{"formula": "F-43m GaP(110)/F-43m BeTe(110) interface", "xc": "r2SCAN+rVV10", "valence band offset of GaP with respect to BeTe [eV]": -0.35}
{"formula": "I-42d CuGaSe2(103)/Fdd2 Ag2O3(010) interface", "xc": "r2SCAN+rVV10 with HSE06 band edges", "valence band offset of CuGaSe2 with respect to Ag2O3 [eV]": 1.12, "conduction band offset of CuGaSe2 with respect to Ag2O3 [eV]": 0.78}